Simulation summary

Within RPBE on rescaled rev-vdW-DF2 geometries, one Pd_Si substitutional defect in the outermost atomic plane of the MnP-structured RhSi(011) surface with Si termination (b < a < c setting) (remark: the same calculation in rev-vdW-DF2 missed its lab check on pure metals) is found to have a substitution energy (Pd taken from solid Pd, Si returned to solid Si) of 1.61 eV and a segregation energy (from the like site 4.2 Å deep, negative if this site is favored) of -1.32 eV.

In_Ta in ε-TaN(10-11) (N termination, site depth 0.9 Å) (In shifts off the site during geometry optimization) was studied in r2SCAN+rVV10 on rescaled rev-vdW-DF2 geometries (remark: the same calculation in rev-vdW-DF2 missed its lab check on pure metals; a host atom moved far off its site), where its substitution energy (In taken from gaseous InH3 minus 3/2 H2, Ta returned to solid Ta) equals 0.10 eV and its segregation energy (from the like site 3.3 Å deep, negative if this site is favored) equals -2.33 eV.

Within rev-vdW-DF2, the TiN(100) surface with one N atom 2.1 Å below it replaced by Ni (remark: this method missed its lab check on pure metals) is found to have a substitution energy (Ni taken from ferromagnetic solid Ni, N returned to gaseous NH3 minus 3/2 H2) of 4.60 eV and a segregation energy (from the like site 4.3 Å deep, negative if this site is favored) of 0.05 eV.

Within BEEF-vdW on rescaled rev-vdW-DF2 geometries, a single Hf-for-Si substitution 5.4 Å under the terminating Sc plane of ScSi(010) (cell axes ordered c < a < b) (remark: the same calculation in rev-vdW-DF2 missed its lab check on pure metals; run without spin, though it may be magnetic) is found to have a substitution energy (Hf taken from solid Hf, Si returned to solid Si) of 3.74 eV.

substitutional Sc at the Ni site 5.0 Å below the Ni/Si-terminated NiSi(010) surface (b < a < c setting) was studied in r2SCAN+rVV10 on rescaled rev-vdW-DF2 geometries (remark: the same calculation in rev-vdW-DF2 missed its lab check on pure metals), where its substitution energy (Sc taken from solid Sc, Ni returned to ferromagnetic solid Ni) equals 2.22 eV.

Hf substituting for one Al atom in the top layer of Al/Ru-terminated RuAl(110) was studied in r2SCAN+rVV10 on rescaled rev-vdW-DF2 geometries (remark: the same calculation in rev-vdW-DF2 missed its lab check on pure metals; the slab may have a lower magnetic state), where its substitution energy (Hf taken from solid Hf, Al returned to solid Al) equals -0.53 eV and its segregation energy (from the like site 4.2 Å deep, negative if this site is favored) equals -0.13 eV.

a single iridium atom substituted into the ruthenium lattice 4.6 Å beneath the (10-10) face was studied in RPBE on rescaled rev-vdW-DF2 geometries (remark: the same calculation in rev-vdW-DF2 missed its lab check on pure metals), where its substitution energy (Ir taken from solid Ir, Ru returned to solid Ru) equals -0.24 eV.

Ti substituting for Ru in amorphous Ru50Zr50 (averaged over sites) was studied in r2SCAN meta-GGA (remark: not checked against measurements; a learned potential made the glass), where its substitution energy (against bulk Ti and bulk Ru) equals 0.50 eV.

H in place of one Ir atom 2.2 Å below the stepped Ir(211) surface (H sits at the side of the vacancy, whose formation is included) was studied in RPBE on rescaled rev-vdW-DF2 geometries (remark: the same calculation in rev-vdW-DF2 missed its lab check on pure metals; metastable, as the impurity lies lower away from the site), where its substitution energy (H taken from gaseous ½ H2, Ir returned to solid Ir) equals 1.19 eV and its segregation energy (from the like site 4.6 Å deep, negative if this site is favored) equals -0.72 eV.

Within r2SCAN meta-GGA, Sn substituting for W in amorphous Ru46W28N26 (averaged over sites) (remark: not checked against measurements; a learned potential made the glass; only 2 sites gave a value) is found to have a substitution energy (against bulk Sn and bulk W) of 1.63 eV.

S in place of one Si atom in the top plane of the Si/Ti-terminated C54-TiSi2(131) surface (axes a < b < c) was studied in r2SCAN+rVV10 on rescaled rev-vdW-DF2 geometries (remark: the same calculation in rev-vdW-DF2 missed its lab check on pure metals), where its substitution energy (S taken from gaseous H2S minus H2, Si returned to solid Si) equals -1.55 eV and its segregation energy (from the like site 4.6 Å deep, negative if this site is favored) equals -1.30 eV.

La substituting for Ti in amorphous Ti35Al15N50 (averaged over sites) was studied in RPBE on r2SCAN geometries (remark: not checked against measurements; a learned potential made the glass), where its substitution energy (against bulk La and bulk Ti) equals 1.11 eV.

Within RPBE on r2SCAN geometries, Re substituting for Ta in amorphous TaC (averaged over sites) (remark: not checked against measurements; a learned potential made the glass) is found to have a substitution energy (against bulk Re and bulk Ta) of 1.50 eV.

Within rev-vdW-DF2, Pd in place of one Co atom 0.7 Å below the Si-terminated CoSi2(111) surface (remark: this method missed its lab check on pure metals; the thin clean slab is slightly more stable with its upper planes slid) is found to have a substitution energy (Pd taken from solid Pd, Co returned to ferromagnetic solid Co) of 0.09 eV and a segregation energy (from the like site 3.8 Å deep, negative if this site is favored) of -0.60 eV.

Within r2SCAN meta-GGA, Na substituting for Nb in amorphous NbN (averaged over sites) (remark: not checked against measurements; a learned potential made the glass) is found to have a substitution energy (against bulk Na and bulk Nb) of 1.47 eV.

Zr in place of one Ni atom 3.8 Å below the Ni-terminated δ-Ni2Si(100) surface (axes b < a < c) was studied in rev-vdW-DF2 (remark: this method missed its lab check on pure metals; the clean slab may be magnetic; a whole plane shifted sideways, so it may depend on the slab's size), where its substitution energy (Zr taken from solid Zr, Ni returned to ferromagnetic solid Ni) equals 0.99 eV.

Within RPBE on r2SCAN geometries, Ga substituting for Ta in amorphous Ta39Al14N47 (averaged over sites) (remark: not checked against measurements; a learned potential made the glass) is found to have a substitution energy (against bulk Ga and bulk Ta) of 2.04 eV.

Na on W's site in amorphous WSi2 (mean over sites) was studied in PBEsol on r2SCAN geometries (remark: not checked against measurements; a learned potential made the glass; the glass settled further at some sites), where its substitution energy (against bulk Na and bulk W) equals 2.17 eV.

Within RPBE on rescaled rev-vdW-DF2 geometries, substitutional H at the Ti site 0.8 Å below the Si/Ti-terminated TiSi(210) surface (axes b < c < a, H sits at the side of the vacancy, whose formation is included) (remark: the same calculation in rev-vdW-DF2 missed its lab check on pure metals) is found to have a substitution energy (H taken from gaseous ½ H2, Ti returned to solid Ti) of 2.71 eV and a segregation energy (from the like site 5.1 Å deep, negative if this site is favored) of -0.56 eV.

Within BEEF-vdW on rescaled rev-vdW-DF2 geometries, Ir in place of one Si atom 0.6 Å below the Co/Si-terminated CoSi(100) surface (remark: the same calculation in rev-vdW-DF2 missed its lab check on pure metals; the clean slab may be magnetic) is found to have a substitution energy (Ir taken from solid Ir, Si returned to solid Si) of 1.81 eV.

Rh substituting for one Si atom at a depth of 5.6 Å in Si-terminated ZrSi2(021) (cell axes ordered c < a < b) was studied in r2SCAN+rVV10 on rescaled rev-vdW-DF2 geometries (remark: the same calculation in rev-vdW-DF2 missed its lab check on pure metals), where its substitution energy (Rh taken from solid Rh, Si returned to solid Si) equals 1.02 eV.

niobium incorporated substitutionally at one lattice site 3.4 Å into ferromagnetic nickel from its (100) surface was studied in BEEF-vdW on rescaled rev-vdW-DF2 geometries (remark: the same calculation in rev-vdW-DF2 missed its lab check on pure metals), where its substitution energy (Nb taken from solid Nb, Ni returned to ferromagnetic solid Ni) equals -0.68 eV and its segregation energy (from the like site 5.2 Å deep, negative if this site is favored) equals 0.01 eV.

Within RPBE on r2SCAN geometries, Pt substituting for Ru in amorphous Ru50Ti50 (averaged over sites) (remark: not checked against measurements; a learned potential made the glass) is found to have a substitution energy (against bulk Pt and bulk Ru) of -0.86 eV.

Ag substituted for one Si atom 0.6 Å below the Si-terminated hexagonal MoSi2(10-11) surface was studied in r2SCAN+rVV10 on rescaled rev-vdW-DF2 geometries (remark: the same calculation in rev-vdW-DF2 missed its lab check on pure metals), where its substitution energy (Ag taken from solid Ag, Si returned to solid Si) equals 1.03 eV and its segregation energy (from the like site 4.5 Å deep, negative if this site is favored) equals -1.67 eV.

Within PBEsol on r2SCAN geometries, V at an Ta site in a-Ta50C25N25 (averaged over sites) (remark: not checked against measurements; a learned potential made the glass) is found to have a substitution energy (against bulk V and bulk Ta) of 0.15 eV.

Within RPBE on rescaled rev-vdW-DF2 geometries, a single Mo-for-Ni substitution 4.3 Å under the terminating Al plane of NiAl(100) (remark: the same calculation in rev-vdW-DF2 missed its lab check on pure metals; the clean slab may be magnetic) is found to have a substitution energy (Mo taken from solid Mo, Ni returned to ferromagnetic solid Ni) of 1.78 eV.

Re substituting for Ta in amorphous Ta50C25N25 (averaged over sites) was studied in PBEsol on r2SCAN geometries (remark: not checked against measurements; a learned potential made the glass), where its substitution energy (against bulk Re and bulk Ta) equals 1.53 eV.

Mg substituting for Ni in amorphous Ni60Nb40 (averaged over sites) was studied in PBEsol on r2SCAN geometries (remark: not checked against measurements; a learned potential made the glass; only 2 sites gave a value), where its substitution energy (against bulk Mg and bulk Ni) equals 1.44 eV.

Sb substituting for one Si atom in the top layer of Si/Ti-terminated Ti5Si3(0001) was studied in RPBE on rescaled rev-vdW-DF2 geometries (remark: the same calculation in rev-vdW-DF2 missed its lab check on pure metals), where its substitution energy (Sb taken from gaseous SbH3 minus 3/2 H2, Si returned to solid Si) equals -1.53 eV and its segregation energy (from the like site 5.1 Å deep, negative if this site is favored) equals -1.59 eV.

Zr substituting for Ta in amorphous Ta4N (averaged over sites) was studied in r2SCAN meta-GGA (remark: not checked against measurements; a learned potential made the glass), where its substitution energy (against bulk Zr and bulk Ta) equals 0.07 eV.

a single nickel atom substituted into the molybdenum lattice 5.2 Å beneath the (111) face was studied in rev-vdW-DF2 (remark: this method missed its lab check on pure metals), where its substitution energy (Ni taken from ferromagnetic solid Ni, Mo returned to solid Mo) equals 0.99 eV.

Ga substituting for Ni in amorphous Ni55W45 (averaged over sites) was studied in PBEsol on r2SCAN geometries (remark: not checked against measurements; a learned potential made the glass), where its substitution energy (against bulk Ga and bulk Ni) equals -0.28 eV.